Simulation summary

Q: What does r2SCAN on HSE06 geometries give for a complex of a nitrogen atom occupying an oxygen lattice site and an yttrium atom occupying an aluminum lattice site in sapphire (aluminum oxide) (charge 0, spin 1/2, about C1 symmetry, nucleus: O with 3 Al at 1.81 to 1.96 Å and 1 Y at 2.06 Å, 4.22 Å from the atom with the most spin)?
A: The ¹⁷O quadrupole coupling constant is 2.94 MHz and the Voronoi spin population of the atom is 0.017 electrons.

Q: What does r2SCAN on HSE06 geometries give for a complex of a fluorine atom occupying an oxygen lattice site and an yttrium atom occupying a hafnium lattice site in HZO (Pc) (polar orthorhombic phase, Hf and Zr in alternate (001) planes, charge +1, spin 1/2, on the O site with 2 Hf and 1 Zr at a mean 2.11 Å, about C1 symmetry, nucleus: O with 2 Zr at 2.09 to 2.16 Å and 1 Hf at 2.16 Å, 2.73 Å from the atom with the most spin) (remark: a lower, rearranged state exists)?
A: The ¹⁷O quadrupole coupling constant is 0.86 MHz and the Voronoi spin population of the atom is 0.051 electrons.

Task: estimate the DFT-HSE06 result for La on Hf's site next to Ta on Hf's site in HfO2 (Pca21) (charge -3, spin 1/2, about C1 symmetry, nucleus: O with 1 Ta at 2.05 Å, 2 Hf at 2.07 Å and 1 La at 2.57 Å, 2.05 Å from the atom with the most spin) (remark: the electron may be partly the host's own; the sign means little, as η is near 1).
Answer: ¹⁷O quadrupole coupling constant -1.32 MHz and quadrupolar asymmetry parameter ηQ 0.91